Computed values

transition-state theory on r2SCAN+rVV10 predicts that the reaction HfCp2Cl2 → C10H9Cl2Hf* + H* (by C-H scission; HfCp2Cl2 = dichlorobis(cyclopentadienyl)hafnium) at a full inhibitor layer of aniline (bound by aniline → C6H6N* + ½ H2; 1.9 per nm²) on bare (0001) face of ruthenium (1.57 nm² supercell, gas pressure 10 Pa) (remark: not checked against measurements; with estimated vibrations) has an Arrhenius activation energy of the reaction from the adsorbed state at 250 °C of 0.48 eV, a log10 of the pre-exponential factor for the reaction from the adsorbed state in s⁻¹ at 250 °C of 13.1, a common logarithm of the forward reaction rate coefficient (per second, from the adsorbed state) at 250 °C of 8.5, a log10(k_rev/s⁻¹) at 250 °C of 7.1 and a log10 of the reactive uptake coefficient at 250 °C of 0.0. r2SCAN+rVV10 predicts that the reaction O-Hf(NEtMe)3* + H2 → O-HfH(NEtMe)2* + HNEtMe (co-reactant's ligand exchange; following O-H* + Hf(NEtMe)4 → O-Hf(NEtMe)3* + HNEtMe; the grafted Hf is bonded to one O and one OH of the surface) on hydroxylated α-cristobalite SiO₂(101) with 4.9 single silanols per nm² (1.63 nm² simulation cell) has a Bader charge of the reacting Hf atom at the transition state of 2.48 e and a Bader charge of the reacting N atom at the transition state of -1.18 e. r2SCAN+rVV10 predicts that the reaction [C2H5S2]* + MoO2Cl2 → Cl* + [C2H5S2]MoO2Cl at a full inhibitor layer of 1,2-ethanedithiol (bound by ethanedithiol + OH* → C2H5S2* + H2O; 2.7 per nm²), less one molecule per cell, on non-crystalline Al₂O₃ with 7.2 surface OH groups per square nanometer (1.11 nm² periodic slab model) (remark: one patch of a glass that a learned potential made; the slab has a lower form) has a Bader charge of the reacting Al atom at the transition state of 2.56 e, a Bader charge of the reacting S atom at the transition state of -0.52 e, a Bader charge of the reacting Mo atom at the transition state of 2.41 e and a Bader charge of the reacting Cl atom at the transition state of -0.69 e. RPBE at r2SCAN's lattice predicts that Si on Hf's site next to interstitial Cu in monoclinic HfO2 in P21/c (charge +3, C1 symmetry) has a length of the shortest Si–O bond at the defect center of 1.673 Å. PBEsol ΔSCF on HSE06 geometries predicts that an N atom (bonded to 4 Ga at 1.94 to 1.96 Å; 5.0 Å from the defect's centre; 1.0 Å into the GaN from the interface at the N face (000-1) of GaN) at interstitial H (charge -1; 0.3 Å into the Al0.25Ga0.75N from the interface at the N face (000-1) of GaN) in a stack of pseudomorphic Al0.25Ga0.75N on GaN(0001) (remark: atoms' shifts narrowly missed their lab check; one small model of the interface; the alloy is an ordered stand-in) has a change in the same atom's N 1s binding energy on introducing the defect of -0.26 eV, a ΔEB^initial(N 1s) vs. the same atom without the defect of -0.27 eV and a final-state term of ΔEB(N 1s) relative to the same atom in the defect-free model of 0.01 eV. RPBE ΔSCF on r2SCAN+rVV10 geometries gives a Si atom (in Cl5Si2; bonded to 2 Cl and Si, and to 3 Cu of the surface) of reacted Si2Cl6 (split into Cl5Si2 (on Cu) and Cl (on Cu)) on adsorbate-free Cu (111) facet (1.14 nm⁻² coverage) (remark: its lab check passed, but had no case like this; other products may be lower) a Si 2p3/2 core-level binding energy relative to EF (calibrated against one experimental peak) of 100.95 eV. r2SCAN-D4//ωB97X-D3(BJ) predicts that the gas-phase dissociative ionization e⁻ + NbF5(OH2) → NbF5⁺ + H2O + 2 e⁻ (remark: not checked against measurements) has a thermochemical onset at 0 K of 13.99 eV. r²SCAN gives the antipolar Pbca phase of Hf₀.₅Zr₀.₅O₂ with 6.25% of the cations replaced by Y, another 6.25% by Sc and 3.12% of the O atoms removed for charge compensation (zero external stress, random alloy modelled by one Hf₁₄Zr₁₄Y₂Sc₂O₆₂ SQS) (remark: not checked against measurements) a shortest cell edge in the pseudocubic setting of 5.067 Å, an intermediate pseudo-cubic cell parameter of 5.109 Å and a length of the longest pseudocubic cell edge of 5.236 Å. PBE0-D3(BJ)//ωB97X-D3(BJ) gives gaseous VBr2⁺ (triplet, cation of: vanadium dibromide) (remark: the singlet is spin-contaminated, so the true gap is probably about twice this) a triplet-to-singlet electronic energy change of 0.45 eV. ωB97X-D3(BJ) predicts that gaseous ZrCl3(NEt2) (name: trichloro(diethylamido)zirconium) has a ZPE of 3.908 eV. r2SCAN+rVV10 gives one Mo atom on free-standing monolayer 1H-MoS2 with one S vacancy in the upper face (remark: not checked against measurements; from below, a trap on the path costs more to leave; assumes that the spin changes freely) an out-of-plane diffusion barrier across the sheet from the top side, from the landing site of 3.73 eV and a penetration barrier from below, relative to the landing site of 1.72 eV. rev-vdW-DF2 gives the adsorbed C₂H₄ species on the N-terminated (101̄1) facet of ε-phase TaN (remark: this method missed its lab check on binding energies) a ΔG_ads (harmonic approximation, 200 °C, 10 Pa) of -0.85 eV, a ΔG_ads (harmonic approximation, 300 °C, 10 Pa) of -0.60 eV and a ΔG_ads (harmonic approximation, 400 °C, 10 Pa) of -0.35 eV. r2SCAN-D4//ωB97X-D3(BJ) gives the dissociative (e,2e) ionization of gas-phase Ag(C₂H₄) to C₂H₄⁺ and neutral Ag (remark: not checked against measurements) a thermochemical onset at 0 K of 10.35 eV. scalar-relativistic Hartree-Fock gives a two-atom system of uncharged Mo and Ta in free space (most stable electronic state found, E = 0 for the dissociated atoms) (remark: not checked against measurements; lacks spin-orbit coupling, which matters here) a potential energy of interaction with the atoms 1.8 Å apart of 4.930 eV and a potential energy of interaction with the atoms 2 Å apart of 2.382 eV. PBEsol on HSE06 geometries predicts that Cr at the Ga position in IGZO in P2/m (Ga and Zn ordered in rows, charge +2, spin 1/2, about Cs symmetry, nucleus: In with 6 O at 2.13 to 2.27 Å, 3.61 Å from the atom with the most spin, mean of 2 alike) has a spin-up minus spin-down electron count in the atom's Voronoi cell of 0.005 electrons. PBE0-D3(BJ)/SMD//B3LYP-D4 with no outer waters gives [Zn(H₂O)₆]²⁺ + C₄H₂O₄²⁻ = [Zn(C₄H₂O₄)(H₂O)₅] + H₂O (aqueous) (ligand, in any protonation state: maleate) (remark: the same calculation in ωB97M-V/SMD missed its lab check; the method's mean absolute error on like measurements is 8.8 log units) a log10 of the association constant at 25 °C of 10.9.